Simulation summary

| Compound | Space group | Theory | Result |
|---|---|---|---|
| Cs3CaCd2Br9 | P-3m1 | r²SCAN+rVV10 shifted to the HSE06 gap | long-wavelength refractive index 1.84; high-frequency dielectric constant 3.40; n(589 nm) 1.89; long-wavelength Δn 0.003; birefringence at a wavelength of 589 nm 0.005; Abbe number V_d 23 |
| CsKTe (cesium potassium telluride) | P4/nmm | r²SCAN+rVV10 | n-type DOS effective mass 0.28 m_0; N_c at room temperature 3.7e+18 cm^-3; CB1–CB2 separation 0.51 eV; effective hole mass 2.1 m_0; m_dh* 4.0 m_0; hole effective density of states (Nv) at room temperature 2e+20 cm^-3 |
| ZrRhPdGa intermetallic | F-43m | DFT (r2SCAN) | 4d orbital population per Zr atom (occupied states) 2.8; barycentre of the filled part of the Zr 4d band referenced to the Fermi energy -3.21 eV; 4d orbital population per Rh atom (occupied states) 8.4; barycentre of the filled part of the Rh 4d band referenced to the Fermi energy -2.85 eV; 4d orbital population per Pd atom (occupied states) 9.2; barycentre of the filled part of the Pd 4d band referenced to the Fermi energy -3.97 eV |
| SrRuOsO6 (strontium ruthenium osmium oxide) | P312 | DFT (r2SCAN) | E_above_hull 0.0 meV per atom; cohesive energy 5.38 eV per atom; ρ_calc 6.32 g cm⁻³; ΔE_f with SOC -1.684 eV per atom |